At the r²SCAN+rVV10 level, the (11-20) surface of Zr3N2 in R-3c shows a surface energy of 2.63 J/m^2.